## unsupported (100) nanosheet comprising 6 cationic layers of orthorhombic Pca21-ZrO2, polar axis c, 1×2 cell, bare, doped with 1 Zn for Zr and 1 O vacancy per 51 Å² cell, dopants in the middle layers
r2SCAN on r2SCAN+rVV10 geometries results
remark: not checked against measurements; the doped film is only metastable; includes a rearrangement of a face
ΔE_sol for host + wurtzite ZnO → doped host + monoclinic ZrO2: 1.669 eV per Zn
absolute change on doping in the vacuum-level difference between the two faces: 0.17 eV

## unsupported ultrathin film of rutile-phase SnO2 (P42/mnm) consisting of 6 cation planes parallel to (110), 2×1 cell, bare, doped with 1 Zn for Sn and 1 O vacancy per 43 Å² cell, dopants in the middle layers
r2SCAN+rVV10 results
remark: not checked against measurements
solution energy (taking up wurtzite ZnO and giving off rutile SnO2): 2.385 eV per Zn
absolute change on doping in the vacuum-level difference between the two faces: 0.00 eV